Computed values

PBE gives a sheet of WSe2 (remark: without LO-TO splitting) a top optical phonon of 292 cm-1.
PBEsol gives scandium tantalum oxide (ScTaO$_4$) (space group Cmmm) (-1% biaxial strain parallel to (100)) (remark: without LO-TO splitting) a top optical phonon of 824 cm-1.
MACE-MPA-0 (machine-learned potential) gives intermetallic TaRu$_2$Co (space group P4/mmm) (remark: without LO-TO splitting) a top optical phonon of 180 cm-1.
r²SCAN gives gallium aluminum nitride (Ga$_2$AlN$_3$) (space group Imm2) (remark: without LO-TO splitting) a top optical phonon of 714 cm-1.
PBE gives calcium magnesium antimonide (CaMg$_2$Sb$_2$) (space group P-3m1) ([11-20] axis strained uniaxially by -0.5%) (remark: without LO-TO splitting) a top optical phonon of 240 cm-1.
PBEsol gives C$_3$SiV$_4$ (space group P6$_3$/mmc) (constrained to the Nb$_4$C$_3$Si lattice) (remark: without LO-TO splitting) a top optical phonon of 572 cm-1.
r²SCAN gives ordered Ge$_{0.125}$Si$_{0.875}$ (space group Cm) (remark: without LO-TO splitting) a top optical phonon of 510 cm-1.
WC gives zirconium tungsten telluride (ZrWTe$_8$) (space group P422) (remark: without LO-TO splitting) a top optical phonon of 202 cm-1.
PBEsol predicts that barium aluminum tantalum oxide (Ba$_2$AlTaO$_6$) (space group Fm-3m) (remark: without LO-TO splitting) has a top optical phonon of 776 cm-1.
MACE-MPA-0 (machine-learned potential) predicts that ordered Cd$_{0.5}$Zn$_{0.5}$S (space group P-4m2) ([100] axis strained uniaxially by -4.5%) (remark: without LO-TO splitting) has a top optical phonon of 301 cm-1.
PBE+D3(BJ) predicts that calcium cadmium bromide (CaCdBr$_4$) (space group P2/m) (uniaxial strain ∥ [001]: +3%, transverse dimensions constant) (remark: without LO-TO splitting) has a top optical phonon of 222 cm-1.
SevenNet-l3i5 (machine-learned potential) predicts that lithium iron manganese oxide (LiFeMn$_2$O$_6$) (space group R3) (remark: without LO-TO splitting) has a top optical phonon of 620 cm-1.
PBEsol predicts that F$_2$HLi (space group R-3m) (remark: without LO-TO splitting) has a top optical phonon of 1774 cm-1.
MACE-MPA-0 (machine-learned potential) predicts that thallium gold tin sulfide (Tl$_2$Au$_2$SnS$_4$) (space group Ibam) (remark: without LO-TO splitting) has a top optical phonon of 320 cm-1.
PBE predicts that CaF2-type NiSi$_2$ (remark: without LO-TO splitting) has a top optical phonon of 319 cm-1.
PBE+D3 predicts that ordered InP$_{0.5}$As$_{0.5}$ (space group P-4m2) (+2.4% biaxial strain parallel to (001)) (remark: without LO-TO splitting) has a top optical phonon of 286 cm-1.
PET-OMat-S (machine-learned potential) predicts that HgMn$_5$Se$_2$Te$_4$ (space group P3m1) (remark: without LO-TO splitting) has a top optical phonon of 213 cm-1.
EAM (force field) predicts that B2 AlNi (+1.6% biaxial strain parallel to (110)) (remark: without LO-TO splitting) has a top optical phonon of 327 cm-1.
Stillinger-Weber (force field) gives Hg5S3SeTe (space group R3m) (remark: without LO-TO splitting) a top optical phonon of 340 cm-1.
SevenNet-0 (machine-learned potential) gives CGeOPb (space group R3m) (remark: without LO-TO splitting) a top optical phonon of 592 cm-1.
PBE predicts that ordered Cd$_{0.5}$Zn$_{0.5}$S$_{0.5}$Se$_{0.5}$ (space group P3m1) (+0.5% biaxial strain parallel to (0001)) (remark: without LO-TO splitting) has a top optical phonon of 279 cm-1.
WC gives cubic diamond (C) (remark: without LO-TO splitting) a top optical phonon of 1305 cm-1. In the lab, it shows a highest zone-centre phonon of 1332 cm⁻¹ (diamond, single crystal, Raman).
LDA gives a sheet of NbSSe (+1.5% biaxial strain in its plane) (remark: without LO-TO splitting) a top optical phonon of 362 cm-1.
PBEsol predicts that Al2PAs (space group P-4m2) (+1.8% shear strain between [100] and [001]) (remark: without LO-TO splitting) has a top optical phonon of 414 cm-1.